First-principles data

Calculations on the (010) face of hafnium zirconium hydride HfZrH4 (#12) (film 5.3 angstroms in thickness) with PBE yield a surface energy per unit area of 1.82 J/m2.